Computed values

Pb<sub>2</sub>SBr<sub>2</sub> in No. 63, nanosheet, 2 ML; rev-vdW-DF2; cleavage energy 0.45 J/m2
(010) Pb<sub>5</sub>Sn<sub>2</sub>S<sub>7</sub> surface in No. 2, 13.0 Å thin film; r2SCAN; electron affinity 3.37 eV